Simulation summary

We ran hybrid DFT (HSE06) on a Si vacancy with added 3 H near the interface of pseudomorphic Si0.5Ge0.5 on Si(001) (3.4 Å on the silicon side of interface no. 1) (remark: one site in one model; one charge is only metastable; this method missed its lab check) and found that its transition level above valence band of Si0.5Ge0.5 (+1/0) is -0.29 eV.

When interstitial O near the interface of SiO2 on Si0.5Ge0.5(001) strained to Si (0.1 Å into the Si0.5Ge0.5 from interface 1, bonded to 2 Si at charge 0, bonded to 2 Si at charge -2) is calculated with HISS (remark: one site in one model; one charge is only metastable; its rebonding leaves an atom further out short of a bond; the same calculation in HSE06 missed its lab check), the transition level above valence band of Si0.5Ge0.5 (0/-1) is 3.54 eV and the transition level above valence band of Si0.5Ge0.5 (0/-2) is 2.16 eV.